According to DD-PBE0 on HSE06 geometries, a rhenium-on-gallium substitution (Re_Ga) in GaN (gallium nitride) (charge +2, spin 1, about C3v symmetry, nucleus: Ga with 4 N at 1.92 to 2.02 Å, 3.25 Å from the atom with the most spin, mean of 6 alike) (remark: the isotropic part lacks core polarization) has an isotropic hf interaction constant a of ⁶⁹Ga of 38.6 MHz and an anisotropic part (A∥ − a_iso)/2 of the ⁶⁹Ga hyperfine interaction of 3.39 MHz.
At the r²SCAN+rVV10 level, polar orthorhombic (Pca21) Hf0.5Zr0.5O2 with Sr on 3.12% of the cation sites and compensating vacancies on 1.56% of the O sites (clamped to the polar phase's (111) plane at -3% biaxial strain, in its own lowest orientation, one quasi-random Zr16Hf15SrO63 cell) shows an effective coordination number of oxygen of 3.3 and an average bond distance of O to its bonded neighbors of 2.116 Å.
According to r²SCAN+rVV10, an anatase-based superlattice with TiO2 and ZrO2 layers parallel to the (100) plane (3 and 1 cation planes in turn, stress-free, space group P21/m, the ideal anatase cell's axes) (remark: not checked against measurements) has a length of lattice vector a of 3.818 Å, a lattice parameter b of 3.827 Å, a unit-cell edge length c of 9.895 Å, a V_cell/Z of 36.14 Å^3 and a greatest deviation of any interaxial angle from 90° of 1.3 deg.
According to harmonic transition-state theory on optB88-vdW//rev-vdW-DF2, BF* + H* → HF* + B* on Rh(100) (remark: the same calculation in rev-vdW-DF2 missed its lab check on barriers) has a log10(kf/s⁻¹) at 200 °C, per site at unit coverages of -8.8, a log10(kf/s⁻¹) at 300 °C, per site at unit coverages of -5.0, a log10(kf/s⁻¹) at 400 °C, per site at unit coverages of -2.4 and a log10 of the reverse rate constant in s⁻¹ at 300 °C, per site at unit coverages of 6.5.
At the RPBE-D3//r²SCAN+rVV10 level, EtOH adsorbed on AlN(0001), with OH on three in four of the top Al atoms and H2O on the rest (coverage 1.00 per nm², intact) (remark: not checked against measurements; the slab has an unscreened polarization field; the surface is metastable, as it has a lower form) shows a binding energy to the surface (negative if bound) of -0.63 eV.
At the r²SCAN level, CaO (calcium oxide) [Fm-3m, No. 225] (in tension along [110], other stresses relaxed) (remark: not checked against measurements; in r2SCAN an instability sets in before the peak) shows a critical engineering strain εc at peak tensile stress of 30 %.
At the r²SCAN molecular dynamics level, the recoil ejection of H from the surface of H/Si0.5Ge0.5(100)-(2×1) at a coverage of 1 H per dimer atom (kick 25° from the outward normal at a random open azimuth to the H atom, which has 1 H-Ge bond to the surface and is outermost, 1.22 nm² cell at 0 K, one trajectory after a recoil of 3.461 eV) shows a perpendicular kinetic energy E⊥ of H at 2.61 fs of 1.78 eV, a perpendicular kinetic energy E⊥ of H at 5.59 fs of 0.75 eV and a perpendicular kinetic energy E⊥ of H at 11.47 fs of 0.30 eV.
According to HSE06//r²SCAN+rVV10, the reaction O(surface) + H2S(g) → S(surface) + H2O(g) on initially bare α-Al2O3(0001), after replacing 10.2 O per nm² by S (1.37 nm² cell) (remark: not checked against measurements; a rebuilt layer, which a real surface needn't reach) has an average reaction energy from zero to this coverage of 0.71 eV and a mean differential reaction energy over the coverage step from 7.3 per nm² to this coverage of 1.08 eV.
At the ωB97M-V//r²SCAN+rVV10 level, the reaction Ge* + 4 Hacac(g) → Ge vacancy holding 4 H + Ge(acac)4(g) at a top Ge atom (originally bonded to 5 O) on adsorbate-free rutile-type GeO2(110) (1.43 nm² cell) (remark: r2SCAN+rVV10 missed its lab check on which materials etch; sensitive to the slab's thickness) shows a ΔE_rxn per atom removed (overall reaction) of -1.29 eV.
At the r²SCAN molecular dynamics level, the recoil ejection of HfBr2 from the surface of monoclinic HfO2(-111), initially bare, with O replaced by 2 Br at 3.1 per nm² (kick along the outward normal to the group HfBr2 as a whole with ligands that it shared with its neighbours, which has 4 Hf-O and 3 Br-Hf bonds to the surface and whose Hf lies 2.50 Å below the highest atom, 1.31 nm² cell at 0 K, one trajectory after a recoil of 30.62 eV, the departing fragment being the kicked atoms with any ligands that hung on them, less any that have broken away) shows a restoring force on the departing fragment at 312.98 fs of -0.03 eV/Å.
At the transition-state theory with Eckart tunneling on PBE0-D3(BJ)//ωB97X-D3(BJ) level, the gas-phase addition RuOF4 + SiH2Cl2 → Ru(SiH2ClO)ClF4 (remark: not checked against measurements; spin-contaminated; part of the path wasn't followed, so the barrier may be higher; needs a change of spin, so may be far slower; may be far slower at low pressure; a path in another spin may be far faster) shows a log10 k (k in cm³ molecule⁻¹ s⁻¹, 100 °C, singlet path, high-pressure limit) of -32.6, a log10 k (k in cm³ molecule⁻¹ s⁻¹, 200 °C, singlet path, high-pressure limit) of -28.7, a log10 k (k in cm³ molecule⁻¹ s⁻¹, 300 °C, singlet path, high-pressure limit) of -26.2 and a log10 k (k in cm³ molecule⁻¹ s⁻¹, 400 °C, singlet path, high-pressure limit) of -24.4.
At the HSE06 level, an O vacancy with added F near the interface of SiO2 on Si(001) (model 3) (5.6 Å into the amorphous SiO2 from interface 1) (remark: one site in one model) shows a net spin moment, q = +1 of 0.00 Bohr magnetons, a shortest interatomic distance from the F atom to a bonded neighbour, Si, charge state +1 of 1.765 Å and a Q(F) from IAO analysis, charge state +1 of -0.46 e.
At the optB86b-vdW on r²SCAN geometries level, potassium diffusion by exchange with a vacancy in Ni3Si (trinickel silicide) [Pm-3m, No. 221] (on Ni's site, paired with a vacancy of Ni) (remark: the same calculation in r2SCAN missed its lab check) shows an Ea for diffusion at constant cv of 0.44 eV.
At the r²SCAN with semicore states level, an O atom (bonded to 2 In and 3 Zn at 1.99 to 2.29 Å) in amorphous indium-zinc oxide (1:2 In:Zn) (defect-free, quenched sample 4) (remark: such values missed their lab check; a learned potential made the glass) shows a C_Q (e²qQ/h) of ¹⁷O of -2.51 MHz.
According to RPBE ΔSCF on r²SCAN+rVV10 geometries, an N atom (bonded to C and Mo) of intact adsorbed Mo(NtBu)2(NMe2)2 on Ru(0001), with a quarter layer of O in hcp hollows (2×2) (coverage 0.57 per nm²) (remark: not checked against measurements) has a core-level N 1s binding-energy shift (relative to N bonded to C and Mo in gaseous Mo(NtBu)2(NMe2)2, after adding the adsorbate-free surface's work function) of 0.18 eV.
According to r²SCAN+rVV10, the reaction Si3H8(g) → Si3H7* + H* (dissociative adsorption) at the two atoms of one dimer (bare Si and bare Si) on silicon (001)-2x1 passivated with chlorine except at the sites involved (2.36 nm² cell) has an outward dipole change Δμ per cell (TS − initial surface) of 0.38 e Å, a transition-state Hirshfeld charge of the reacting hydrogen atom of -0.05 e and a Δμ⊥ of the cell (outward), products adsorbed relative to the surface before the step of 0.18 e Å.